- MgTe (R3m, no. 160): HSE06+D3 net magnetic moment 0.00 μB per atom
- Pt5P5HS5Cl2 (Pc, no. 7): DFT-r2SCAN net magnetic moment 0.00 μB per atom
- RuAlB (Cmcm): DFT-r2SCAN net magnetic moment 0.00 μB per atom
- Ca4CoHf6Ti5O27F (P1, no. 1): r2SCAN+rVV10 net magnetic moment 0.00 μB per atom
- Sc2MgAl5 (P4/mmm, no. 123): r2SCAN+rVV10 net magnetic moment 0.00 μB per atom
- HoBeB4 (Cmmm): DFT-r2SCAN (remark: 4f moments left out) net magnetic moment 0.00 μB per atom
- ordered Cd0.5Zn0.5Te0.5Se0.5 (R3m, no. 160): DFT-r2SCAN net magnetic moment 0.00 μB per atom
- Sc2MgO (R-3m, no. 166): DFT-r2SCAN net magnetic moment 0.00 μB per atom
- TlCuHfS3 (P21/m, no. 11): DFT-r2SCAN net magnetic moment 0.00 μB per atom
- KAg3Sn4Ge3Si3As12 (C2, no. 5): r2SCAN+rVV10 net magnetic moment 0.00 μB per atom
- Li7V2O6F3 (C2/m, no. 12): r2SCAN+U net magnetic moment 0.00 μB per atom
- HgPtTe (F-43m, no. 216): r2SCAN+rVV10 net magnetic moment 0.00 μB per atom